Within r²SCAN, LuMnRh₂ in Pmmm is found to have a magnetic moment per atom of 0.00 μB per atom.
MnRu₄Pb₃ in I4/mmm was studied in HISS, where its magnetic moment per atom equals 0.00 μB per atom.
Within LDA (VWN), Co₃Al₂ in P4/mmm is found to have a magnetic moment per atom of 0.38 μB per atom.
Within GGA-PBEsol, LaRu₂FeO₆ in R3 (+1.2% biaxial strain in the (0001) plane) is found to have a magnetic moment per atom of 0.30 μB per atom.
Co₃Pt₂Pd₅ in P4/mmm was studied in WC, where its magnetic moment per atom equals 0.79 μB per atom.
Within r²SCAN, Nb₃Fe₂Ni in I4/mmm (on the lattice of Hf3Fe2Ni) (remark: doubtful) is found to have a magnetic moment per atom of 0.25 μB per atom.
Within HSE, MnRuNi₂Al₄ in P4/mmm is found to have a magnetic moment per atom of 0.37 μB per atom.
Within TM, Co3Cu3Sn2 in Pmmm is found to have a magnetic moment per atom of 0.37 μB per atom.
Within HSE06+D3(BJ), Hf₂VSSe₅ in P3m1 is found to have a magnetic moment per atom of 0.11 μB per atom.
lanthanum ferrite (LaFeO₃) in Imma was studied in HISS, where its magnetic moment per atom equals 1.00 μB per atom. When LaFeO3 (orthorhombic perovskite, Pnma) is measured, the saturation moment per atom is 0.0088 μB (single crystal, in a saturating field, weak ferromagnetic moment of canted antiferromagnet).
MnFeCo₄Ga₂ in P4/mmm was studied in PBEsol+SOC, where its magnetic moment per atom equals 1.14 μB per atom.
Ba₃IrO₆ in C2/m (+1.2% biaxial strain in the (010) plane) was studied in r²SCAN (remark: doubtful: two programs disagree under PBEsol), where its magnetic moment per atom equals 0.30 μB per atom.
Within GGA-PBEsol, Pt5FeZn4 in P4/mmm is found to have a magnetic moment per atom of 0.35 μB per atom.
MnGe₄Te₅ in I4 was studied in N12 (remark: not the ground state), where its magnetic moment per atom equals 0.50 μB per atom.
Ba₃Fe₂CuO₈ in Pmmm was studied in HSE, where its magnetic moment per atom equals 0.61 μB per atom.
Within WC, Cu₂Co₃ in Fmmm (at 5 GPa) is found to have a magnetic moment per atom of 0.98 μB per atom.
Within MGGAC, V₂Fe₃Pt₃ in Pmmm (remark: doubtful) is found to have a magnetic moment per atom of 0.46 μB per atom.
MnPd in P4/mmm was studied in rMS-RPBEl, where its magnetic moment per atom equals 0.00 μB per atom.
Within TASK, LaFeC₂ in Cc is found to have a magnetic moment per atom of 0.35 μB per atom.
Within DFT-LDA, Sr₃RuFe₂O₉ in P3̄m1 is found to have a magnetic moment per atom of 0.57 μB per atom.
Within GGA-PBEsol, Li₂MnGeSe₄ in I4̄2m is found to have a magnetic moment per atom of 0.62 μB per atom.
Fe₇Ni₂ in P3̄m1 was studied in HISS (remark: doubtful: the cells may be in different spin or electronic states, so their differences needn't come from the stated change), where its magnetic moment per atom equals 2.53 μB per atom.
Within HSE, Rb₂NaFeBr₆ in Immm (spins parallel) is found to have a magnetic moment per atom of 0.50 μB per atom.
Within GGA-PBEsol, FeNbF₆ in Fm3̄m (at 3 GPa) is found to have a magnetic moment per atom of 0.38 μB per atom.